formula & space group & case & method & remark & result \\
\hline
Mg6ZnO7 & R-3m & -0.8% uniaxial strain along [0001] & PET-OMAD-S+D3(BJ) (machine-learned potential) & - & atomic volume 9.1 Å³ per atom \\
tetragonal ordered Zr0.5Ti0.5O2 & P-4m2, No. 115 & - & PBEsol & doubtful & CBM effective mass 1.05 m_0 \\
tetragonal FeCrNb2 & P4/mmm, No. 123 & - & SevenNet-0 (machine-learned potential) & - & formation energy -0.10 eV atom⁻¹ \\
monoclinic PdBr2 & C2/c, No. 15 & [001], [010] shear strain component = +1.2% & PBE+D3(BJ) & doubtful & mean electronic dielectric constant ε∞ 7.062; long-wavelength refractive index n∞ averaged over polarisation directions 2.658 \\
orthorhombic HfLaNO2 & Pmma, No. 51 & - & r2SCAN & - & length of lattice vector a 5.924 Å; b-axis length 3.973 Å; lattice parameter c 5.948 Å; ρ_calc 8.621 g/cm3; mean nearest-neighbor separation 2.149 Å \\
Sn2Si4As3P3 & - & 2D form & HSE06@PBE & - & E_vac − E_VBM 5.84 eV \\
ZrCo6Ge6 & P6/mmm & +3% biaxial strain in the (0001) plane, other dimensions held & PBEsol & - & D(E) averaged from about 0.4 eV below to about 0.4 eV above EF 0.848 states/eV per atom \\
trigonal ordered Hg0.5Cd0.5Se & P3m1, No. 156 & [1-100], [0001] shear strain component = +3% & PBEsol & - & mean nearest-neighbor separation 2.646 Å; min. Cd–1NN distance 2.639 Å; maximum first-shell bond length around cadmium 2.651 Å \\
cubic GaCs3Cl6 & Fm-3m, No. 225 & - & PBEsol & - & theoretical E_gap 3.72 eV \\
wurtzite InP & P63mc & +2% biaxial strain in the (0001) plane, other dimensions held & PET-OMAD-S+D3(BJ) (machine-learned potential) & - & min. optical phonon freq. at Γ (imag. as negative) 54.87 cm⁻¹ \\
cubic Al13Co4Si4 & F-43m, No. 216 & - & PBE & - & atomic volume 14.8 Å³ per atom \\
Hf4Se7Te & Cm & on the lattice of Pt4Se7Te & LDA & - & theoretical E_gap 0.00 eV \\
B2 MoTa & - & [001], [110] shear strain component = +5.4% & PBEsol & doubtful & E(ε) − E(0) 8.140 meV atom⁻¹ \\
orthorhombic NiCoHfSi2 & Cmme, No. 67 & - & r2SCAN & - & D(E) averaged from about 0.4 eV below to about 0.4 eV above EF 0.531 states/eV per atom \\
GeSe & - & 2D form, uniaxially strained by +1.6% along a shortest lattice vector & WC & - & theoretical smallest direct gap 0.891 eV \\
monoclinic NiPt7 & P2/m, No. 10 & +1% isotropic strain within the (001) plane & PBEsol & - & D(E) averaged from about 0.2 eV below to about 0.2 eV above EF 1.718 states/eV per atom; electron spin polarization in an energy window around EF -19.54 %; max. atomic spin moment ms 0.762 μB; E(ε) − E(0) 3.563 meV atom⁻¹; avg. in-plane stress (+ = tension) 3.824 GPa \\
orthorhombic Ni2CoFe & Pmm2, No. 25 & +1% strain applied along the [001] axis & PBE & - & total magnetic moment per atom 1.43 μ_B/atom \\
rhombohedral WSn3Pb3O12 & R3, No. 146 & - & PBEsol & without LO-TO splitting & ω_max(Γ) 823 cm⁻¹ \\
SnSi7C8 & P3m1 & +4.5% shear strain between [0001] and [1-100] & HSE06@PBE & - & theoretical smallest direct gap 3.378 eV \\
Ba2Hf2P3Cl3 & P-6m2 & - & PET-MAD-S 1.6 (machine-learned potential) & - & formation energy -1.61 eV atom⁻¹ \\
trigonal Nb2C & P-3m1, No. 164 & under an applied pressure of 12 GPa & CHGNet 0.3.0 (machine-learned potential) & - & atomic volume 13.6 Å³ per atom \\
tetragonal ordered HgTe0.5S0.5 & P-4m2, No. 115 & - & HSE06 & - & theoretical E_gap 0.00 eV \\
SrPd2As2 & P4/nmm & - & SCAN & - & D(E) averaged from about 0.2 eV below to about 0.2 eV above EF 0.474 states/eV per atom \\
orthorhombic NaI & Cmmm, No. 65 & - & PBEsol+D3(BJ) & doubtful: it includes the strain energy of another functional's geometry & E − E_rocksalt 138.8 meV atom⁻¹ \\
MoReS2Se2 & Cm & -0.8% biaxial strain in the (100) plane & PBE & - & D(E) averaged from about 0.2 eV below to about 0.2 eV above EF 0.404 states/eV per atom \\
trigonal Cd6S2Se3Te & P3m1, No. 156 & - & r2SCAN & doubtful: it includes the strain energy of another functional's geometry & formation energy -0.72 eV atom⁻¹ \\
rhombohedral BiTiSc2O6 & R3, No. 146 & - & PBEsol & - & bulk elastic modulus 152 GPa \\
tetragonal V2Se5 & I4/mmm, No. 139 & - & PET-OMAD-S (machine-learned potential) & - & C11 55.98 GPa; C12 87.29 GPa; C13 36.98 GPa; C33 42.08 GPa; C44 7.40 GPa \\
monoclinic AlScGa4N6 & Cm, No. 8 & -3.6% strain applied along the [001] axis & r2SCAN & - & atomic volume 11.5 Å³ per atom \\
monoclinic NiPtGeSi & Pm, No. 6 & +1% isotropic strain within the (010) plane & PBE & - & D(E) averaged from about 0.2 eV below to about 0.2 eV above EF 0.373 states/eV per atom; E(ε) − E(0) 1.617 meV atom⁻¹; avg. in-plane stress (+ = tension) 1.804 GPa \\
rhombohedral Cu4PdLa & R3m, No. 160 & under an applied pressure of 12 GPa & PBEsol & - & atomic volume 14.3 Å³ per atom \\
orthorhombic GaCoF5 & Cmcm, No. 63 & - & PBE+U & - & length of lattice vector a 3.730 Å; b-axis length 10.04 Å; lattice parameter c 9.691 Å \\